DFT results

With r2SCAN + SOC, we obtain for holes in La(H2PO2)3 (P-1) a thermopower at 900 K for a doping level of 1e+18 cm⁻³ of 734 uV/K, a thermopower at 900 K for a doping level of 1e+19 cm⁻³ of 535 uV/K, a thermopower at 900 K for a doping level of 1e+20 cm⁻³ of 337 uV/K and a thermopower at 900 K for a doping level of 1e+21 cm⁻³ of 137 uV/K.